Calculated properties

r²SCAN+rVV10 predicts that a free-standing (-111) film of 6 cation layers cut from monoclinic (P21/c) ZrO2 (bare, doped with 2 Nd for Zr and 1 O vacancy per 44 Å² cell, dopants in the second cation layer) (remark: this method missed its lab check; includes a move of the O vacancy to the surface) has a segregation energy relative to the film centre, negative if favourable of -0.456 eV per Nd. one-shot HSE06 on r²SCAN+rVV10 orbitals and geometries gives a slab model of the orthorhombic Pca21 Hf0.5Zr0.5O2 (001) surface (free-standing, 6 cation layers) (polar axis c, Hf and Zr in alternate planes, 1×2 cell, with 2 × (OH⁻ added on the positive face and H⁺ added on the negative face), doped with 2 Nd for Hf and 1 O vacancy per 53 Å² cell, dopants in the outermost cation layer at the polarization's negative face) (remark: the same calculation in r2SCAN+rVV10 missed its lab check; the doped film is only metastable with the dopants in the middle; includes a rearrangement of a face with the dopants in the middle) a segregation energy relative to the film centre, negative if favourable of -0.511 eV per Nd.